First-principles data

Q: What does r2SCAN+rVV10 give for orthorhombic HgZn₂F₆ (mercury zinc fluoride) (Pnma, #62)?
A: The E_form is -2.29 eV per atom.

Q: What does r2SCAN give for a (01-11) slab of trigonal YAl₂Si₂ (yttrium aluminum silicide) (P-3m1, #164)?
A: The E_vac − EF is 3.48 eV.

Task: estimate the DFT code (PBEsol) result for Si: the Si(001) surface with 1 B, 2 P and 2 H added, and 2 Si removed, structure 82359b.
Answer: energy relative to the initial configuration -2.07 eV

Task: estimate the r2SCAN result for cubic Dy₆Ni₁₆Si₇ (dysprosium nickel silicide) (Fm-3m, #225).
Answer: mass per unit volume 8.84 g cm⁻³, E_hull (compound itself excluded from the hull) 25 meV per atom and Fermi-level density of states 0.69 per eV per atom

Task: estimate the DD-r2SCANH with spin-orbit coupling result for MgPtF6 (R-3).
Answer: Eg^dir − Eg (DD-r2SCANH) 0.02 eV

Task: estimate the r2SCAN result for orthorhombic CrFeB₂ (chromium iron boride) (Amm2, #38).
Answer: E_form -0.35 eV per atom

Q: What does our DFT code (r2SCAN) give for the Y₃Si₅ contact to 2.5 × 10²⁰ cm⁻³ doped Si with Sc first and 1/3 Sn in atomic plane 1?
A: The ΦBn is 0.0444 eV, the depth of EF in the slab's own bands is 0.00 eV and the base-10 logarithm of the contact resistivity to p-type material is -7.96 Ω cm².

Task: estimate the r2SCAN+D4 result for rhombohedral HfNI (hafnium nitride iodide) (R-3m, #166).
Answer: V/N 20.9 Å3/atom

Q: What does r2SCAN give for tetragonal AlHO (I4/mmm, #139)?
A: The mass per unit volume is 2.63 g cm⁻³, the E_hull (compound itself excluded from the hull) is 53 meV per atom and the E_coh is 4.74 eV per atom.

Task: estimate the VASP (PBEsol) result for sodium-doped Cu₂O with a dopant concentration of 10^19.6 cm⁻³, annealed at 550 °C after growth at 600 °C, an anion share of 1 and a hydrogen partial pressure of 10^−0.5 bar (remark: hydrogen from H2 or its compound with the anion, whichever gives it the lower chemical potential).
Answer: acceptor ionisation energy 0.145 eV

Q: What does r2SCAN give for hexagonal SrHfS₂ (strontium hafnium sulfide) (P6₃/mmc, #194)?
A: The V/N is 20.8 Å3/atom.

Q: What does r2SCAN give for monoclinic Ca₂GaPaO₆ (calcium gallium protactinium oxide) (P2₁/c, #14)?
A: The magnetization M is 0.00 μ_B/atom.

Q: What does r2SCAN give for CoRhO3 (Pna21)?
A: The mass per unit volume is 7.61 g cm⁻³, the E_hull (compound itself excluded from the hull) is 61 meV per atom and the E_coh is 4.80 eV per atom.

Q: What does HSE06 give for cubic Cs₂GeCl₆ (cesium hexachlorogermanate) (Fm-3m, #225)?
A: The calculated energy gap is 3.41 eV.

Q: What does r2SCAN give for tetragonal intermetallic Zr₂InGa₅ (I4/mmm, #139)?
A: The mass per unit volume is 7.43 g cm⁻³, the E_hull (compound itself excluded from the hull) is 88 meV per atom, the E_coh is 3.91 eV per atom and the Fermi-level density of states is 0.41 per eV per atom.

Q: What does r2SCAN+rVV10 give for monoclinic Ge₅O₆F₈ (C2/m, #12)?
A: The magnetization M is 0.00 μ_B/atom.

Task: estimate the r2SCAN result for monoclinic intermetallic CaSm₂Pd₂ (C2/m, #12).
Answer: V/N 26.6 Å3/atom

Task: estimate the PBE result for Cu–0.15% Zr with a grain size of 150 nm and Σ5(310) grain boundaries.
Answer: energy change on segregation -1.80 eV

Q: What does r2SCAN+U, scaled to measurement give for cubic spinel zinc gallate?
A: The Mn²⁺ luminescence energy from r2SCAN+U is 2.47 eV.

Task: estimate the r2SCAN result for hexagonal intermetallic Y₅AgSn₃ (P6₃/mcm, #193).
Answer: magnetization M 0.17 μ_B/atom

Q: What does VASP (PBEsol with hybrid band edges) give for aluminum-doped germanium with a dopant concentration of 10^18.65 cm⁻³, grown at 900 °C under a hydrogen partial pressure of 10^−1.5 bar and subsequently annealed at 725 °C (remark: in holes, at the solubility limit)?
A: The log10 of the maximum achievable doping in cm⁻³ is 20.46.

Task: estimate the r2SCAN result for Nd4Ti3O12 (R-3).
Answer: E_form -3.59 eV per atom

Task: estimate the r2SCAN result for tetragonal RbNa₂VO₄ (rubidium sodium vanadium oxide) (I-42m, #121).
Answer: E_form -2.35 eV per atom

Q: What does r2SCAN+rVV10 give for rhombohedral intermetallic BaCu (R-3m, #166)?
A: The V/N is 34.9 Å3/atom.